Calculated properties

Task: estimate the ωB97X-D3(BJ) result for the gas-phase oxidative addition Ru(acac)2(CO) + SiH2Cl2 → RuH(SiHCl2)(acac)2(CO) (acac: acetylacetonate).
Answer: Hirshfeld charge on the Ru in the first reactant 0.49 e, Si-H distance (reacting bond in the second reactant) 1.47 Å, Si-H Mayer bond order (reacting bond in the second reactant) 0.94 and Hirshfeld charge on the Si in the second reactant 0.35 e